Calculated properties

## InGaZnO4 (amorphous, quench rate = 3 K/ps), O atom (bonded to 1 In, 1 Ga and 1 Zn; 3.91 Å from the defect) (the higher in coupling of 2 such) at an O vacancy (charge +2; the missing O was bonded to 2 In and 1 Zn; nearest metals In at 2.2 Å, Zn at 2.5 Å, Ga at 2.9 Å, In at 3.4 Å and Zn at 3.5 Å)
LAK on r2SCAN geometries results
remark: such values missed their lab check; a learned potential made the glass
C_Q (e²qQ/h) of ¹⁷O: 4.58 MHz

## amorphous InGaZnO_x (In/Ga/Zn molar ratio 3/1/2), O atom (bonded to 3 In and 1 Zn; 2.91 Å from the defect) at interstitial H (charge -1; as H on metal; nearest metals Zn at 1.8 Å, In at 1.9 Å, In at 2.8 Å, Zn at 3.1 Å and Ga at 3.3 Å)
LAK on r2SCAN geometries results
remark: such values missed their lab check; a learned potential made the glass; usually not the lowest form at this charge
C_Q (e²qQ/h) of ¹⁷O: -2.66 MHz

## amorphous In-Zn oxide (In:Zn = 1:2), O atom (bonded to 3 In and 1 Zn; to 2 In and 1 Zn without the defect; 2.65 Å from the defect) at an O vacancy (charge +2; the missing O was bonded to 2 In and 2 Zn; nearest metals In at 2.2 Å, Zn at 2.3 Å, Zn at 2.4 Å, In at 2.6 Å and Zn at 3.4 Å)
LAK on r2SCAN geometries results
remark: such values missed their lab check; a learned potential made the glass; includes a lasting rearrangement of the glass
C_Q (e²qQ/h) of ¹⁷O: -2.19 MHz

## amorphous InGaZnO_x (In/Ga/Zn molar ratio 2/1/3), O atom (bonded to 3 In and 1 Ga; to 2 In and 1 Ga without the defect; 3.36 Å from the defect) at interstitial H (charge -1; as a hydroxyl; nearest metals Zn at 2.4 Å, Zn at 2.5 Å, In at 2.6 Å, In at 2.6 Å and In at 2.7 Å)
LAK on r2SCAN geometries results
remark: such values missed their lab check; a learned potential made the glass; metals trap two of the electrons, and in HSE06 such forms are almost never as stable as charge +1; includes a lasting rearrangement of the glass
C_Q (e²qQ/h) of ¹⁷O: -1.48 MHz

## amorphous In-Zn oxide (In:Zn = 1:1), O atom (bonded to 3 In and 1 Zn; to 2 In and 1 Zn without the defect; 3.62 Å from the defect) at interstitial H (charge -1; as a hydroxyl; nearest metals In at 2.6 Å, In at 2.6 Å, Zn at 2.7 Å, In at 2.7 Å and Zn at 2.7 Å)
LAK on r2SCAN geometries results
remark: such values missed their lab check; a learned potential made the glass; the structure isn't a minimum in HSE06; it may ionize in a larger cell; metals trap two of the electrons, and in HSE06 such forms are almost never as stable as charge +1; includes a lasting rearrangement of the glass; the sign means little, as η is near 1
C_Q (e²qQ/h) of ¹⁷O: 2.40 MHz

## amorphous InGaZnO_x (In/Ga/Zn molar ratio 2/1/1), O atom (bonded to 1 In and 3 Zn at 1.93 to 2.24 Å), sample 6, generated by quenching, no defect introduced
r2SCAN results
remark: such values missed their lab check; a learned potential made the glass
C_Q (e²qQ/h) of ¹⁷O: 4.37 MHz
asymmetry parameter of the nuclear quadrupole interaction: 0.53

## amorphous InGaZnO_x (In/Ga/Zn molar ratio 1/1/4), O atom (bonded to 1 In, 1 Ga and 1 Zn; 3.54 Å from the defect) at an O vacancy holding one H (charge -1; as H on metal; the missing O was bonded to 1 Ga and 2 Zn; nearest metals Ga at 1.9 Å, Zn at 2.0 Å, Zn at 2.5 Å, Zn at 3.5 Å and Zn at 3.6 Å)
LAK on r2SCAN geometries results
remark: such values missed their lab check; a learned potential made the glass; metals trap two of the electrons, and in HSE06 such forms are almost never as stable as charge +1; includes a lasting rearrangement of the glass
C_Q (e²qQ/h) of ¹⁷O: 4.88 MHz

## amorphous In-Ga-Zn oxide (In:Ga:Zn = 1:1:2), O atom (bonded to 1 In, 1 Ga and 2 Zn at 2.02 to 2.11 Å), defect-free, quenched sample 4
LAK on r2SCAN geometries results
remark: such values missed their lab check; a learned potential made the glass; the sign means little, as η is near 1
C_Q (e²qQ/h) of ¹⁷O: 3.40 MHz

## amorphous InGaZnO_x (In/Ga/Zn molar ratio 5/1/6), O atom (bonded to 1 In and 3 Zn at 1.93 to 2.11 Å), sample 3, generated by quenching, no defect introduced
LAK on r2SCAN geometries results
remark: such values missed their lab check; a learned potential made the glass
C_Q (e²qQ/h) of ¹⁷O: -0.80 MHz

## amorphous InGaZnO_x (In/Ga/Zn molar ratio 1/3/6), O atom (bonded to 1 Ga and 3 Zn; 3.28 Å from the defect) at an O vacancy holding one H (charge +1; as H on metal; the missing O was bonded to 1 Ga and 3 Zn; nearest metals Zn at 1.7 Å, Zn at 1.9 Å, Zn at 2.2 Å, Ga at 2.9 Å and Zn at 2.9 Å)
r2SCAN results
remark: such values missed their lab check; a learned potential made the glass
C_Q (e²qQ/h) of ¹⁷O: -2.89 MHz
asymmetry parameter of the nuclear quadrupole interaction: 0.59

## amorphous InGaZnO_x (In/Ga/Zn molar ratio 2/2/1), O atom (bonded to 1 In and 2 Ga; 2.63 Å from the defect) at interstitial H (charge -1; as H on metal; nearest metals In at 1.8 Å, In at 1.9 Å, Ga at 2.7 Å, Ga at 3.2 Å and In at 3.4 Å)
HSE06 on r2SCAN geometries results
remark: such values missed their lab check; a learned potential made the glass; usually not the lowest form at this charge
C_Q (e²qQ/h) of ¹⁷O: 5.17 MHz

## amorphous Ga-Zn oxide (Ga:Zn = 2:1), O atom (bonded to 2 Ga and 1 Zn; 2.81 Å from the defect) at an O vacancy holding one H (charge -1; as H on metal; the missing O was bonded to 2 Ga and 2 Zn; nearest metals Ga at 1.1 Å, Ga at 1.7 Å, Zn at 2.5 Å, Ga at 3.2 Å and Zn at 3.4 Å)
HSE06 on r2SCAN geometries results
remark: such values missed their lab check; a learned potential made the glass; metals trap two of the electrons, and in HSE06 such forms are almost never as stable as charge +1; includes a lasting rearrangement of the glass
C_Q (e²qQ/h) of ¹⁷O: 5.34 MHz

## amorphous In-Ga-Zn oxide (In:Ga:Zn = 4:1:1), O atom (bonded to 3 In and 1 Zn at 2.04 to 2.29 Å), defect-free, quenched sample 2
HSE06 on r2SCAN geometries results
remark: such values missed their lab check; a learned potential made the glass
C_Q (e²qQ/h) of ¹⁷O: 1.65 MHz

## amorphous InGaZnO_x (In/Ga/Zn molar ratio 1/3/2), O atom (bonded to 2 In and 1 Ga at 1.81 to 2.24 Å), sample 4, generated by quenching, no defect introduced
HSE06 on r2SCAN geometries results
remark: such values missed their lab check; a learned potential made the glass
C_Q (e²qQ/h) of ¹⁷O: 4.66 MHz

## amorphous oxide of In and Ga in the atomic ratio 1:1, O atom (bonded to 1 In and 2 Ga at 1.81 to 2.15 Å), sample 4, generated by quenching, no defect introduced
r2SCAN results
remark: such values missed their lab check; a learned potential made the glass
C_Q (e²qQ/h) of ¹⁷O: 3.93 MHz
asymmetry parameter of the nuclear quadrupole interaction: 0.24

## am-Ga2O3, O atom (bonded to 3 Ga; 3.51 Å from the defect) at an O vacancy holding one H (charge +1; as H on metal; the missing O was bonded to 3 Ga; nearest metals Ga at 1.9 Å, Ga at 2.2 Å, Ga at 2.3 Å, Ga at 3.3 Å and Ga at 3.7 Å)
LAK on r2SCAN geometries results
remark: such values missed their lab check; a learned potential made the glass
C_Q (e²qQ/h) of ¹⁷O: 5.97 MHz

## amorphous InGaZnO_x (In/Ga/Zn molar ratio 1/4/1), O atom (bonded to 3 Ga; 2.99 Å from the defect) at an O vacancy holding two H (charge +2; as one H on metal and a hydroxyl; the missing O was bonded to 3 Ga; nearest metals Ga at 1.8 Å, Ga at 2.4 Å, Ga at 2.8 Å, Ga at 2.9 Å and Ga at 3.1 Å)
LAK on r2SCAN geometries results
remark: such values missed their lab check; a learned potential made the glass
C_Q (e²qQ/h) of ¹⁷O: 5.34 MHz

## amorphous InGaZnO_x (In/Ga/Zn molar ratio 3/1/1), O atom (bonded to 1 In and 3 Zn; 3.80 Å from the defect) at an O vacancy holding one H (charge +1; as H on metal; the missing O was bonded to 2 In and 1 Zn; nearest metals In at 1.8 Å, Zn at 1.9 Å, In at 2.1 Å, In at 3.3 Å and Zn at 3.4 Å)
LAK on r2SCAN geometries results
remark: such values missed their lab check; a learned potential made the glass; includes a lasting rearrangement of the glass; the sign means little, as η is near 1
C_Q (e²qQ/h) of ¹⁷O: 2.41 MHz

## amorphous oxide of In and Zn in the atomic ratio 2:1, O atom (bonded to 4 In; 2.68 Å from the defect) at an O vacancy holding one H (charge +1; as H on metal; the missing O was bonded to 3 In; nearest metals In at 2.0 Å, In at 2.1 Å, In at 2.8 Å, In at 3.3 Å and In at 3.7 Å)
LAK on r2SCAN geometries results
remark: such values missed their lab check; a learned potential made the glass
C_Q (e²qQ/h) of ¹⁷O: 1.66 MHz

## amorphous oxide of In and Zn in the atomic ratio 1:3, O atom (bonded to 4 Zn; 3.77 Å from the defect) at interstitial H (charge -1; as H on metal; nearest metals Zn at 1.7 Å, Zn at 1.8 Å, In at 2.7 Å, Zn at 2.7 Å and Zn at 2.9 Å)
r2SCAN results
remark: such values missed their lab check; a learned potential made the glass; usually not the lowest form at this charge
C_Q (e²qQ/h) of ¹⁷O: 2.17 MHz
asymmetry parameter of the nuclear quadrupole interaction: 0.28

## amorphous In-Ga oxide (In:Ga = 1:2), O atom (bonded to 3 Ga; 3.20 Å from the defect) at interstitial H (charge +1; as a hydroxyl; nearest metals Ga at 2.4 Å, Ga at 2.5 Å, In at 2.6 Å, In at 2.9 Å and In at 3.1 Å)
HSE06 on r2SCAN geometries results
remark: such values missed their lab check; a learned potential made the glass
C_Q (e²qQ/h) of ¹⁷O: 6.48 MHz

## amorphous InGaZnO_x (In/Ga/Zn molar ratio 4/2/3), O atom (of a hydroxyl; neighbours In at 2.14 Å (which has 5 O), In at 2.22 Å (6 O); H at 0.974 Å; 0.97 Å from the defect) at interstitial H (charge -1; as a hydroxyl; nearest metals In at 2.6 Å, In at 2.7 Å, In at 3.0 Å, Zn at 3.0 Å and In at 3.2 Å)
r2SCAN results
remark: such values missed their lab check; a learned potential made the glass; metals trap two of the electrons, and in HSE06 such forms are almost never as stable as charge +1
C_Q (e²qQ/h) of ¹⁷O: -5.88 MHz
asymmetry parameter of the nuclear quadrupole interaction: 0.42

## amorphous In-Ga-Zn oxide (In:Ga:Zn = 1:2:1), O atom (bonded to 2 Ga and 2 Zn at 1.87 to 2.17 Å), defect-free, quenched sample 2
r2SCAN with semicore states results
remark: such values missed their lab check; a learned potential made the glass
C_Q (e²qQ/h) of ¹⁷O: 3.10 MHz

## amorphous oxide of Ga and Zn in the atomic ratio 5:1, O atom (bonded to 2 Ga and 2 Zn; 2.66 Å from the defect) at an O vacancy holding two H (charge 0; as two H on metals; the missing O was bonded to 2 Ga and 2 Zn; nearest metals Zn at 1.8 Å, Ga at 2.0 Å, Ga at 2.1 Å, Zn at 2.3 Å and Ga at 3.3 Å)
HSE06 on r2SCAN geometries results
remark: such values missed their lab check; a learned potential made the glass
C_Q (e²qQ/h) of ¹⁷O: -3.48 MHz

## amorphous InGaZnO_x (In/Ga/Zn molar ratio 3/2/1), O atom (bonded to 3 In; to 3 In and 1 Zn without the defect; 2.42 Å from the defect) at an O vacancy (charge +2; the missing O was bonded to 4 In; nearest metals In at 2.4 Å, In at 2.6 Å, In at 2.6 Å, In at 2.7 Å and Ga at 3.8 Å)
LAK on r2SCAN geometries results
remark: such values missed their lab check; a learned potential made the glass
C_Q (e²qQ/h) of ¹⁷O: 4.94 MHz

## amorphous oxide of In and Ga in the atomic ratio 3:1, O atom (bonded to 4 In; 2.47 Å from the defect) at interstitial H (charge +1; as a hydroxyl; nearest metals In at 2.7 Å, In at 2.8 Å, In at 2.8 Å, In at 3.0 Å and In at 3.0 Å)
r2SCAN results
remark: such values missed their lab check; a learned potential made the glass; includes a lasting rearrangement of the glass
C_Q (e²qQ/h) of ¹⁷O: 2.63 MHz
asymmetry parameter of the nuclear quadrupole interaction: 0.52